DFT results

PBEsol gives Hf-doped Σ19 (116)[1-10] symmetric tilt grain boundary in bcc Mo (areal solute density 1/0.61 nm⁻²) (remark: the same calculation in r2SCAN missed its lab check) a lowest segregation energy, referenced to a substitutional site in bulk Mo (negative values favour segregation) of -1.16 eV.
r²SCAN gives Ga at the coincidence interface of Mo(110) with bcc Ta(110) (substituting on the most compressed Mo site, one solute atom per 0.63 nm², matched at 9:8 surface cells, rotated by 19.5°, Ta strained by 1.1% and 1.1%) (remark: not checked against measurements; an idealized interface, with no sites tried inside the Ta; an atom of the conductor has entered the other material) an E_seg vs. substitutional solute in bulk Mo (E_seg < 0: segregation favored) of 0.10 eV.
r²SCAN gives Ar at the Mo(110)/TiN(001) coincidence interface (lowest-energy interstitial site, 1 solute per 0.84 nm², 12:10 surface-cell coincidence, twist 26.2°, TiN strain -1.9% and -4.1%) (remark: not checked against measurements; an idealized interface, with no sites tried inside the TiN) an E_seg vs. substitutional solute in bulk Mo (E_seg < 0: segregation favored) of -1.96 eV.
r²SCAN gives Pd at the coincidence interface of Mo(110) with β-Si3N4(0001) (substituting on the most compressed Mo site, one solute atom per 1.05 nm², matched at 15:2 surface cells, rotated by 19.5°, Si3N4 strained by 3.6% and 1.5%) (remark: not checked against measurements; an idealized interface, with no sites tried inside the Si3N4) an E_seg vs. substitutional solute in bulk Mo (E_seg < 0: segregation favored) of -0.05 eV.